Simulation summary

[PBEsol+DMFT] rhombohedral Al4CoIr2(0001) slab in R-3m, rhombohedral, 6.6 Å film: max. long-lived d moment (PM state) = 0.237 μB, max. d-shell μ_inst = 1.347 μB, quasiparticle mass enhancement 1/Z = 1.173
[PBEsol+DMFT] trigonal RuLi2Br6 in P-31m, trigonal, two-dimensional (2D) nanosheet, 2 layers: max. long-lived d moment (PM state) = 1.766 μB, max. d-shell μ_inst = 2.157 μB